DFT results

- Re6MnB3 (space group P63mc): GGA-PBEsol shear modulus 170 GPa, Young's modulus 440 GPa
- Na7In2IO10 (space group C2/m, no. 12): r²SCAN net moment 0.00 μB per atom
- Cu3SiO3 (space group P1, no. 1): r²SCAN volume 12.6 Å³ per atom
- Lu2RuO6 (space group P2/c, no. 13): r²SCAN net moment 0.00 μB per atom
- Mn3Rh3Si2B (space group P-62m, no. 189): r²SCAN energy of formation -0.60 eV per atom
- MnFe3B2 (space group Pmmn, no. 59): PBEsol+DMFT at 600 K with a fixed double counting, paramagnetic paramagnet's gap by DMFT 0.0 eV, instantaneous local moment by DMFT 2.45 μB, lasting local moment by DMFT 1.96 μB
- ScAsS3 (space group Pnma, no. 62), spin polarisation off: r2SCAN+rVV10 energy of formation -1.15 eV per atom
- Be3SbP4 (space group P21/m, no. 11): r2SCAN+rVV10 volume 17.4 Å³ per atom
- Na2Fe2Ru2O9 (space group P-3c1, no. 165): r²SCAN net moment 0.00 μB per atom
- Cr2CuAs2 (space group P3m1, no. 156): r2SCAN+rVV10 energy of formation -0.14 eV per atom
- IrMoO6 (space group R-3, no. 148): r2SCAN+U, by a search for non-collinear orders net moment with spins free to turn 0.00 μB per formula unit
- AlMo3N5 (space group Pmn21, no. 31): r²SCAN volume 10.2 Å³ per atom